According to DFT-r2SCAN, an In atom (bonded to 4 O; to 6 O without the defect; 2.77 Å from the defect) at an O vacancy (charge +2; the missing O was bonded to 3 In and 1 Zn; nearest metals Zn at 2.1 Å, In at 2.5 Å, In at 2.8 Å, In at 2.9 Å and Zn at 3.2 Å) in a-In–Ga–Zn–O with cation ratio In:Ga:Zn = 5:1:3 (remark: such values missed their lab check, which had only other elements; a learned potential made the glass; includes a lasting rearrangement of the glass) has a ¹¹⁵In NMR quadrupolar coupling parameter C_Q of -293 MHz and an asymmetry ηQ of the quadrupole coupling tensor of 0.25.

According to LAK on r²SCAN geometries, an In atom (bonded to 6 O; 3.76 Å from the defect) (the lower in coupling of 2 such) at an O vacancy holding one H (charge +1; as H on metal; the missing O was bonded to 1 In and 3 Zn; nearest metals Zn at 1.9 Å, Zn at 2.3 Å, In at 2.6 Å, Zn at 2.9 Å and Ga at 3.2 Å) in a-InGaZnO₄ (cooling rate 270 K/ps) (remark: such values missed their lab check, which had only other elements; a learned potential made the glass; includes a lasting rearrangement of the glass; the sign means little, as η is near 1) has a ¹¹⁵In NMR quadrupolar coupling parameter C_Q of -201 MHz.

According to DFT-r2SCAN, an In atom (bonded to 4 O; to 6 O without the defect; 3.62 Å from the defect) at interstitial H (charge -1; as a hydroxyl; nearest metals Ga at 2.4 Å, In at 2.6 Å, In at 2.7 Å, Ga at 2.8 Å and Ga at 2.9 Å) in amorphous indium gallium oxide with an atomic In:Ga ratio of 1:1 (remark: such values missed their lab check, which had only other elements; a learned potential made the glass; the structure isn't a minimum in HSE06; metals trap two of the electrons, and in HSE06 such forms are almost never as stable as charge +1; includes a lasting rearrangement of the glass) has a ¹¹⁵In NMR quadrupolar coupling parameter C_Q of -230 MHz and an asymmetry ηQ of the quadrupole coupling tensor of 0.31.

At the r²SCAN with semicore states level, an In atom (bonded to 6 O at 2.09 to 2.28 Å) in a-In–Ga–Zn–O with cation ratio In:Ga:Zn = 2:1:2 (defect-free, quenched sample 3) (remark: such values missed their lab check, which had only other elements; a learned potential made the glass) shows a ¹¹⁵In NMR quadrupolar coupling parameter C_Q of -125 MHz.

According to LAK on r²SCAN geometries, an In atom (bonded to 5 O; 3.74 Å from the defect) at an O vacancy (charge 0; the missing O was bonded to 2 Ga and 1 Zn; nearest metals Ga at 1.4 Å, Ga at 1.5 Å, Zn at 2.1 Å, Ga at 2.8 Å and Ga at 3.7 Å) in amorphous In-Ga-Zn oxide (In:Ga:Zn = 2:1:1) (remark: such values missed their lab check, which had only other elements; a learned potential made the glass) has a ¹¹⁵In NMR quadrupolar coupling parameter C_Q of 113 MHz.

According to LAK on r²SCAN geometries, an In atom (bonded to 5 O; 2.60 Å from the defect) at an O vacancy holding two H (charge +2; as one H on metal and a hydroxyl; the missing O was bonded to 3 In and 1 Zn; nearest metals Zn at 1.9 Å, In at 2.2 Å, In at 2.2 Å, In at 2.7 Å and Zn at 3.3 Å) in amorphous indium zinc oxide with an atomic In:Zn ratio of 1:1 (remark: such values missed their lab check, which had only other elements; a learned potential made the glass; the structure isn't a minimum in HSE06) has a ¹¹⁵In NMR quadrupolar coupling parameter C_Q of -151 MHz.

At the LAK on r²SCAN geometries level, an In atom (bonded to 6 O; to 5 O without the defect; 2.59 Å from the defect) at interstitial H (charge -1; as a hydroxyl; nearest metals Ga at 2.5 Å, In at 2.6 Å, In at 2.9 Å, Ga at 3.0 Å and In at 3.1 Å) in amorphous indium gallium oxide with an atomic In:Ga ratio of 3:1 (remark: such values missed their lab check, which had only other elements; a learned potential made the glass; metals trap two of the electrons, and in HSE06 such forms are almost never as stable as charge +1; the sign means little, as η is near 1) shows a ¹¹⁵In NMR quadrupolar coupling parameter C_Q of 113 MHz.

At the HSE06 on r²SCAN geometries level, an In atom (bonded to 6 O at 2.10 to 2.27 Å) in non-crystalline In₂O₃ (defect-free, quenched sample 1) (remark: such values missed their lab check, which had only other elements; a learned potential made the glass) shows a ¹¹⁵In NMR quadrupolar coupling parameter C_Q of -81 MHz.

At the LAK on r²SCAN geometries level, an In atom (bonded to 5 O and 1 H; to 5 O without the defect; 2.07 Å from the defect) at interstitial H (charge -1; as H on metal; nearest metals Zn at 1.6 Å, In at 2.1 Å, Zn at 2.6 Å, Zn at 3.2 Å and Zn at 3.2 Å) in amorphous indium zinc oxide with an atomic In:Zn ratio of 1:5 (remark: such values missed their lab check, which had only other elements; a learned potential made the glass; usually not the lowest form at this charge) shows a ¹¹⁵In NMR quadrupolar coupling parameter C_Q of -116 MHz.

According to HSE06 on r²SCAN geometries, an In atom (bonded to 6 O; 2.73 Å from the defect) at interstitial H (charge -1; as a hydroxyl; nearest metals Zn at 2.3 Å, Zn at 2.5 Å, Zn at 2.7 Å, In at 2.7 Å and In at 2.8 Å) in amorphous In-Ga-Zn oxide (In:Ga:Zn = 4:2:3) (remark: such values missed their lab check, which had only other elements; a learned potential made the glass; it may ionize in a larger cell; metals trap two of the electrons, and in HSE06 such forms are almost never as stable as charge +1) has a ¹¹⁵In NMR quadrupolar coupling parameter C_Q of -173 MHz.

At the DFT-r2SCAN level, an In atom (bonded to 6 O at 2.05 to 2.60 Å) in amorphous In-Ga-Zn oxide (In:Ga:Zn = 2:2:1) (defect-free, quenched sample 3) (remark: such values missed their lab check, which had only other elements; a learned potential made the glass) shows a ¹¹⁵In NMR quadrupolar coupling parameter C_Q of -265 MHz and an asymmetry ηQ of the quadrupole coupling tensor of 0.65.

At the LAK on r²SCAN geometries level, an In atom (bonded to 5 O at 2.05 to 2.20 Å) in a-In–Ga–Zn–O with cation ratio In:Ga:Zn = 1:1:2 (defect-free, quenched sample 1) (remark: such values missed their lab check, which had only other elements; a learned potential made the glass) shows a ¹¹⁵In NMR quadrupolar coupling parameter C_Q of 100 MHz.

According to LAK on r²SCAN geometries, an In atom (bonded to 5 O; to 6 O without the defect; 2.25 Å from the defect) at an O vacancy (charge 0; the missing O was bonded to 2 In and 1 Ga; nearest metals In at 1.8 Å, In at 2.3 Å, Ga at 2.6 Å, Ga at 3.0 Å and Ga at 3.3 Å) in a-In–Ga–Zn–O with cation ratio In:Ga:Zn = 3:2:1 (remark: such values missed their lab check, which had only other elements; a learned potential made the glass; it may ionize in a larger cell) has a ¹¹⁵In NMR quadrupolar coupling parameter C_Q of -191 MHz.

At the LAK on r²SCAN geometries level, an In atom (bonded to 5 O; 3.92 Å from the defect) at an O vacancy (charge 0; the missing O was bonded to 3 In; nearest metals In at 1.8 Å, In at 1.8 Å, In at 2.1 Å, Ga at 3.6 Å and Zn at 3.7 Å) in a-In–Ga–Zn–O with cation ratio In:Ga:Zn = 3:1:2 (remark: such values missed their lab check, which had only other elements; a learned potential made the glass) shows a ¹¹⁵In NMR quadrupolar coupling parameter C_Q of 173 MHz.

At the DFT-r2SCAN level, an In atom (bonded to 5 O; 2.59 Å from the defect) at interstitial H (charge -1; as a hydroxyl; nearest metals In at 2.6 Å, In at 2.6 Å, In at 2.6 Å, In at 2.7 Å and In at 3.4 Å) in a-In–Ga–Zn–O with cation ratio In:Ga:Zn = 10:1:1 (remark: such values missed their lab check, which had only other elements; a learned potential made the glass; it may ionize in a larger cell; metals trap two of the electrons, and in HSE06 such forms are almost never as stable as charge +1) shows a ¹¹⁵In NMR quadrupolar coupling parameter C_Q of 217 MHz and an asymmetry ηQ of the quadrupole coupling tensor of 0.37.

At the DFT-r2SCAN level, an In atom (bonded to 6 O; 3.99 Å from the defect) at an O vacancy (charge 0; the missing O was bonded to 3 In and 1 Zn; nearest metals In at 1.2 Å, Zn at 2.1 Å, In at 2.3 Å, In at 3.1 Å and In at 3.2 Å) in amorphous indium zinc oxide with an atomic In:Zn ratio of 1:2 (remark: such values missed their lab check, which had only other elements; a learned potential made the glass; the structure isn't a minimum in HSE06) shows a ¹¹⁵In NMR quadrupolar coupling parameter C_Q of -189 MHz and an asymmetry ηQ of the quadrupole coupling tensor of 0.60.